Computed values

| Formula | Case | Functional | Remark | Result |
|---|---|---|---|---|
| α-cristobalite SiO2(101) with 4.9 single silanols per nm² | reaction O-H* + SiMe3(NC4H8) → O-SiMe2(NC4H8)* + CH4 (first ligand exchange), 1.63 nm² cell | transition-state theory on r²SCAN+rVV10 | this method missed its lab check on barriers | lg(k/s⁻¹), adsorbed state → TS, at 100 °C -13.4; lg(k/s⁻¹), adsorbed state → TS, at 200 °C -8.2; lg(k/s⁻¹), adsorbed state → TS, at 300 °C -4.7; lg(k/s⁻¹), adsorbed state → TS, at 400 °C -2.3 |
| 2×1-reconstructed Si(001) with all other surface sites terminated by H | reaction SnH2* → Sn* + H2(g) (elimination from an adsorbed fragment; the group's H leaves with one of its own H atoms) bridging neighbouring atoms of two dimers in one row (Si and Si), 2.36 nm² supercell | transition-state theory on rev-vdW-DF2//r²SCAN+rVV10 | not checked against measurements | log10 of the barrier-crossing rate constant (k in s⁻¹) at 400 °C 3.3; log10 of the barrier-crossing rate constant (k in s⁻¹) at 600 °C 5.6; log10 of the barrier-crossing rate constant (k in s⁻¹) at 800 °C 7.1; log10 of the barrier-crossing rate constant (k in s⁻¹) at 1000 °C 8.1 |
| H-covered Si(110) | reaction H* + H* → H2(g) (recombinative desorption) at two bonded surface atoms (Si-H and Ge-H), 1.25 nm² cell | transition-state theory on HSE06-D3(BJ)//r²SCAN+rVV10 with a CCSD(T) cluster correction | r2SCAN+rVV10 missed its lab check on barriers; a higher saddle may lie on the way; other bonds change too; the surface rearranged as it relaxed | log10(k/s⁻¹) at 400 °C -5.9; log10(k/s⁻¹) at 600 °C -1.4; log10(k/s⁻¹) at 800 °C 1.5; log10(k/s⁻¹) at 1000 °C 3.4 |
| (0001) surface of β-Si₃N₄ covered by 6.0 NH₂ and 6.0 NH per nm² | reaction N-H* + RuCp2 → N-Ru(C5H5)* + CpH (first ligand exchange), 1.50 nm² surface cell | transition-state theory on ωB97M-V//r²SCAN+rVV10 | r2SCAN+rVV10 missed its lab check on barriers; the products lie above the transition state | lg(k/s⁻¹), adsorbed state → TS, at 100 °C -26.9; lg(k/s⁻¹), adsorbed state → TS, at 200 °C -18.5; lg(k/s⁻¹), adsorbed state → TS, at 300 °C -13.1; lg(k/s⁻¹), adsorbed state → TS, at 400 °C -9.2 |